DFT results

Q: What does r²SCAN on HSE06 geometries give for a complex of Mg incorporated on the Si sublattice and N incorporated on the O sublattice in low quartz (silicon dioxide) (charge -1, spin 1, about C1 symmetry, nucleus: O with 2 Si at 1.60 to 1.62 Å, 2.71 Å from the atom with the most spin)?
A: The ¹⁷O quadrupole coupling constant is -4.88 MHz and the Voronoi spin population of the atom is 0.018 electrons.

Q: What does HSE06 ΔSCF on r²SCAN geometries give for a complex of Sn incorporated on the Ga sublattice and interstitial F in GaN (gallium(III) nitride) (charge 0, atom: Sn with 1 F at 2.04 Å and 4 N at 2.06 to 2.10 Å, part of the defect) (remark: such values missed their lab check, which had only other elements)?
A: The Sn 3d BE shift referenced to the tin-on-gallium defect with charge +1 is -0.62 eV.

Q: What does PBE0-D3(BJ)//ωB97X-D3(BJ) give for the gas-phase dissociation HfCl2Br → HfClBr + Cl (remark: not checked against measurements)?
A: The energy required to break the bond at T = 0 K is 5.23 eV.

Q: What does r2SCAN give for the bcc Mo(110) / 44.5 O atoms per nm² / bcc Mo(110) junction (listed from the bottom up, close-packed rows parallel) (remark: an idealized interface; a lower structure may exist)?
A: The oxygen net Bader charge per unit area is -49.3 e/nm².

Task: estimate the LDA result for perovskite-type CaTiO$_3$ with 1 Ca atom and 1 O atom removed from a cell of 8 formula units (lowest arrangement found, stress-free, space group Pm, pseudocubic axes a ≤ b ≤ c, single domain at 0 K and fixed strain) (remark: the same calculation in r2SCAN+rVV10 missed its lab check; functionals give different space groups; the cell is polar, so this may be a frozen ferroelectric's response; r2SCAN+rVV10 overestimates undoped CaTiO3's permittivity).
Answer: large-signal permittivity along c over ±1 MV/cm 119, induced polarization ΔP$_c$ (E ∥ c, 1 MV/cm) 10.48 μC/cm2 and charged energy density for a c-axis field of 1 MV/cm 3.99 J/cm³

Task: estimate the harmonic transition-state theory on r²SCAN+rVV10//rev-vdW-DF2 result for the reaction Ni(tmeda)(CH3)Cl* → Ni(tmeda)Cl* + CH3* on Al/Ni-terminated NiAl(110) (tmeda: tetramethylethylenediamine) (remark: the same calculation in rev-vdW-DF2 missed its lab check on barriers; the saddle has no imaginary mode on a rigid slab).
Answer: log10(k$_{rev}$/s⁻¹) at 300 °C, per site at unit coverages 5.7

Q: What does r²SCAN-D4//ωB97X-D3(BJ) give for the gas-phase electron-impact dissociative ionization e + FCN → CF⁺ + N + 2e (parent molecule: cyanogen fluoride)?
A: The 0 K thermochemical limit for the reaction is 16.58 eV.

Task: estimate the r2SCAN result for the hop of a host Zr atom into an adjacent Zr vacancy in cubic AlZr$_3$ in Pm$\bar{3}$m (3.1 Å jump with fractional vector 0.5, 0, 0.5) (remark: not checked against measurements).
Answer: energy barrier E$_b$ 1.01 eV

Q: What does HSE06 give for t-phase ZrO$_2$ (space group P42/nmc) with 12.5 cation% La and 12.5 cation% Ta (stress-free, one quasi-random Zr24La4Ta4O64 cell) (remark: not checked against measurements; the tetragonal cell is distorted, and is tetragonal only on average)?
A: The average ion-clamped dielectric constant ε$_∞$ is 4.64.

Q: What does HSE06 on r²SCAN+rVV10 geometries give for polar orthorhombic (Pca21) HfO$_2$ with Sn on 18.8% of the cation sites (stress-free, one quasi-random Hf26Sn6O64 cell, uniform polarization reversal through the tetragonal structure) (remark: not checked against measurements; the tetragonal structure is distorted)?
A: The barrier height for polarization switching is 59.4 meV per formula unit.

Task: estimate the PBEsol result for wurtzite Al0.75Sc0.25N with Mg on 2.08% of the cation sites and Si on 2.08% of the cation sites (stress-free, one quasi-random Al34Sc12SiMgN48 cell).
Answer: c-axis longitudinal acoustic velocity with piezoelectric stiffening 9.04 km/s

Q: What does r²SCAN-D4//ωB97X-D3(BJ) give for the gas-phase dissociation GaH3(NHMe2) → GaH3 + HNMe2 (remark: not checked against measurements)?
A: The energy required to break the bond at T = 0 K is 1.11 eV.

Q: What does RPBE ΔSCF on r²SCAN+rVV10 geometries give for a C atom (in C6H6Mo; bonded to H, 2 C and Mo; one of 6 alike) of reacted Mo(C6H6)2 (split into C6H6Mo (on O and Ru) and C6H6 (with no bond to the surface)) on 0.25 ML O(hcp)/Ru(0001)-(2×2) (coverage 0.99 per nm²) (remark: not checked against measurements; other products may be lower)?
A: The core-level C 1s binding-energy shift (relative to C bonded to H, 2 C and Mo in gaseous Mo(C6H6)2, after adding the adsorbate-free surface's work function) is -0.33 eV.

Task: estimate the PBEsol (partly with r²SCAN force constants) + T-matrix and Boltzmann transport result for Fe on B's site in BN in F-43m (neutral, 5 unpaired electrons, 1e20 defects/cm³) (remark: the same calculation in r2SCAN missed its lab check; leaves out scattering by the defect's spin or reorientation).
Answer: κ$_L$ at 200 K 549 W/(m·K), κ$_L$ at 400 K 312 W/(m·K) and κ$_L$ at 600 K 263 W/(m·K)

Task: estimate the harmonic transition-state theory on RPBE//rev-vdW-DF2 result for decomposition of surface-bound cyclo[CH(SiI$_3$)CHCHCHCH] to surface cyclopentadienyl and surface SiI$_3$ on NiSi$_2$(111) terminated by Si (remark: a lower path, on which other bonds change too, may exist).
Answer: base-10 logarithm of the forward reaction rate constant in s⁻¹ at 200 °C 0.5, base-10 logarithm of the forward reaction rate constant in s⁻¹ at 300 °C 3.0, base-10 logarithm of the forward reaction rate constant in s⁻¹ at 400 °C 4.8, log10(k$_{rev}$/s⁻¹) at 300 °C, per site at unit coverages -2.1 and log10 of the probability of reaction per surface impingement from the gas at 300 °C -16.4

Q: What does HSE06 give for oxygen vacancy with incorporated nitrogen near the interface between amorphous Al$_2$O$_3$ and the amorphous InGaZnO$_4$ beneath it (2.0 Å into the amorphous Al2O3 from interface 2) (remark: one site in one model; the glass itself may hold the carrier; its depth differs with its charge; this method missed its lab check)?
A: The ε(+3/+2) − E$_{VBM}$, a-InGaZnO$_4$ is 0.52 eV and the ε(+1/0) − E$_{VBM}$, a-InGaZnO$_4$ is 1.95 eV.

Q: What does scalar-relativistic ωB97M-V give for a two-atom system of uncharged Zn and Kr in free space (lowest electronic state found, relative to the separate atoms) (remark: not checked against measurements)?
A: The interatomic potential at 3.25 Å is 0.074 eV and the interatomic potential at 3.5 Å is 0.020 eV.

Q: What does transition-state theory on optB88-vdW//r²SCAN+rVV10 give for the reaction C4H10N* + H* → BuNH2 at a full inhibitor layer of butylamine (bound by BuNH2 + OH* → C4H10N* + H2O; 4.2 per nm²) on non-crystalline HfO$_2$ with 6.7 surface OH groups per square nanometer (1.19 nm² cell) (remark: r2SCAN+rVV10 missed its lab check on layers' densities and losses; one patch of a glass that a learned potential made)?
A: The Arrhenius parameter E$_a$ for the forward rate constant at 250 °C is 0.61 eV, the log10 of the forward rate constant in s⁻¹ at 250 °C is 6.7, the log10 of the reverse rate constant in s⁻¹ at 250 °C is 8.5, the Arrhenius desorption energy E$_{des}$ of the gaseous product, T = 250 °C is 0.92 eV and the log10 of the first-order rate constant for desorption of the gaseous product in s⁻¹ at 250 °C is 9.1.

Q: What does HSE06-D3(BJ)//r²SCAN+rVV10 give for the reaction O-H* + HfCl4 → O-HfCl3* + HCl at a full inhibitor layer of (dimethylamino)trimethylsilane (bound by SiMe3(NMe2) + H* → SiC3H9* + C2H7N; 2.7 per nm²) on Mo native oxide, modeled as a-MoO$_3$ with 4.1 OH/nm² (1.46 nm² cell) (remark: not checked against measurements; a surface atom is drawn up, over an unknown barrier; one patch of a glass that a learned potential made)?
A: The overall reaction energy, separated reactants to separated products is 0.11 eV.

Q: What does r2SCAN give for the C vacancy in 4H-silicon carbide (on the quasi-cubic site of C, net spin 0 μB at charge +2 and 1 μB at charge +1) (remark: this method missed its lab check)?
A: The trap level E$_t$ − E$_v$ (2+/+) is 1.22 eV and the trap depth E$_c$ − E$_t$ (2+/+) is 1.39 eV.

Task: estimate the HSE06 ΔSCF on r²SCAN+rVV10 geometries result for a C atom (bonded to 3 H and N; one of 2 alike) of intact adsorbed SiH3(NMe2) on non-crystalline InGaZnO$_4$ carrying 6.9 OH per nm² of surface (coverage 0.86 per nm²) (remark: not checked against measurements; one small patch, and a learned potential made the glass; the surface is metastable, as it has a lower form; partly dissociated, with a bond stretched by over 18%).
Answer: core-level C 1s binding-energy shift (relative to C bonded to 3 H and N in gaseous SiH3(NMe2)) -0.99 eV

Task: estimate the optB88-vdW//rev-vdW-DF2 result for γ-titanium monohydride in P4$_2$/mmc (remark: not checked against measurements).
Answer: Δ$_f$G at T = 200 °C, harmonic, referenced to Ti(s) + H$_2$(g) at p(H$_2$) = 1 bar -0.191 eV per atom, Δ$_f$G at T = 300 °C, harmonic, referenced to Ti(s) + H$_2$(g) at p(H$_2$) = 1 bar -0.155 eV per atom and Δ$_f$G at T = 400 °C, harmonic, referenced to Ti(s) + H$_2$(g) at p(H$_2$) = 1 bar -0.118 eV per atom

Task: estimate the ωB97M-V/SMD//B3LYP-D4 result for the intermediate in the aqueous cleavage of the Si-O bond of Si(OSiH3)2(CH3)-OSiH3 (a cluster model of a low-k organosilicate) by OH⁻ (3 further explicit waters, etchant at 1 mol/L, associative path; at this point: adduct).
Answer: Wiberg bond order between the central Si and the leaving O 0.48, IAO net charge q(Si) of the central atom 1.76 e and intrinsic atomic orbital (IAO) charge of the departing oxygen -1.01 e

Q: What does scalar-relativistic PBE0 give for a two-atom system of uncharged V and Ba in free space (lowest electronic state found, relative to the separate atoms) (remark: not checked against measurements)?
A: The interatomic potential at 2.2 Å is 0.222 eV and the interatomic potential at 2.4 Å is -0.429 eV.